Calculated properties

Task: estimate the DFT-r2SCAN result for hexagonal Mg₂AlSiB₄ (P-6m2).
Answer: ratio of the two largest principal plasma energies (smaller/larger) 1, flat-surface solar absorptance 33 %, T_vis (daylight, 10 nm thick film) 33 %, LSPR quality factor −ε′/ε″ (λ = 633 nm) 0.48, spectral reflectance at 633 nm 70 % and difference in reflectivity between polarization directions at a wavelength of 633 nm 22 points

Task: estimate the DFT-r2SCAN result for Li3PtGaGe (P3m1).
Answer: net magnetization 0.00 μB/atom

Q: What does DFT-HSE06 give for monoclinic potassium indium selenide K₅InSe₄ (P2₁/m)?
A: The calculated band-gap energy is 2.53 eV.

Task: estimate the DFT-r2SCAN result for monoclinic Y₄ZrRuRhN (C2).
Answer: rigidity modulus 35 GPa and E-modulus 94 GPa

Q: What does DFT-r2SCAN give for monoclinic LiCu₃Ge₂O₆ (C2/m) (temperature: 300)?
A: The κ_L along the highest-κ direction at 300 K (r2SCAN, BTE) is 37.55 W m⁻¹ K⁻¹, the isotopically pure average lattice thermal conductivity at 300 K (r2SCAN, BTE) is 22.15 W m⁻¹ K⁻¹, the relative weight of four-phonon processes in the scattering of heat-conducting phonons at 300 K (r2SCAN Boltzmann transport) is 13.0 %, the Λ_50 at 300 K (phonon BTE, r2SCAN) is 137.6 nm, the lattice thermal conductivity κ_a at 300 K from r2SCAN BTE calculations is 13.69 W m⁻¹ K⁻¹ and the lattice thermal cond. κ_latt ∥ b (T = 300 K, r2SCAN, Boltzmann eq.) is 13.55 W m⁻¹ K⁻¹.

Task: estimate the r²SCANh, of the electrons alone, at long wavelengths result for tetragonal beryllium zinc phosphide BeZnP₄ (P4₁).
Answer: linear birefringence 0.125 and index of refraction (n) 2.874

Q: What does DFT-r2SCAN give for tetragonal Nd-Zn-Pb compound NdZn₃Pb (I4mm)?
A: The Allen-Dynes logarithmic average frequency ω_ln calculated with the r2SCAN functional is 8.1 meV, the clean-limit London penetration depth (r2SCAN) is 57 nm, the r2SCAN superconducting coherence length in the clean limit is 6949 nm and the twice the first moment of the Eliashberg function α²F(ω) in r2SCAN is 50 meV².

Task: estimate the DFT-r2SCAN result for the (100) surface of chalcopyrite ZnGeSb2 (I-42d).
Answer: surface energy γ 0.63 J/m2

Task: estimate the DFT-r2SCAN result for rhombohedral SnGe₂N₄ (R-3m).
Answer: density 6.30 g/cm³, signed distance to the hull of all other phases (positive above) 91 meV per atom and E_coh per atom 4.33 eV per atom

Task: estimate the DFT-r2SCAN result for the (110) surface plane of monoclinic cesium rubidium zirconium telluride CsRbZrTe₃ (P2₁/c).
Answer: surface energy γ 0.20 J/m2

Task: estimate the strained cells' levels (r²SCAN, without spin-orbit coupling) result for orthorhombic barium zirconium telluride BaZrTe₃ (Pnma) (temperature: 600, bands: hse06, carriers: electrons, doping: 19).
Answer: conduction-band deformation potential 1.5 eV

Q: What does DFT-r2SCAN give for the (100) surface of Bi2Ir2O7 (Fd-3m)?
A: The WF is 4.74 eV.

Q: What does DFT-r2SCAN give for triclinic magnesium niobium oxide MgNb₆O₁₆ (P1) (temperature: 300)?
A: The c-axis κ_lat at 300 K from first-principles Boltzmann transport (r²SCAN) is 1.95 W m⁻¹ K⁻¹.

Q: What does Boltzmann equation in r²SCAN give for tetragonal K₂ZnGeS₄ (I-42m) (temperature: 300)?
A: The average lattice thermal conductivity at 300 K (r2SCAN) is 2.56 W m⁻¹ K⁻¹, the κ_lat along the lowest-conductivity axis (T = 300 K, BTE, r²SCAN) is 1.45 W m⁻¹ K⁻¹, the r2SCAN Boltzmann-transport lattice thermal conductivity anisotropy (highest/lowest direction) at 300 K is 3.28, the average frequency-normalised phonon linewidth at 300 K (Boltzmann transport, r2SCAN) is 3.15 % and the relative coherence contribution to the lattice thermal conductivity at 300 K (BTE, r2SCAN) is 6.40 %.

Q: What does r²SCAN+U give for monoclinic yttrium aluminum molybdenum oxide Y₂AlMoO₆ (P2₁/c) (temperature: 300)?
A: The four-phonon contribution to the total scattering rate of heat-carrying phonons at 300 K (BTE, r2SCAN+U) is 9.5 % and the Λ_50 (r2SCAN+U phonon BTE, 300 K) is 47.4 nm.

Task: estimate the DFT-r2SCAN result for the (010) surface plane of orthorhombic potassium sodium indium oxide KNa₉In₂O₈ (Pnma).
Answer: ionization energy 3.40 eV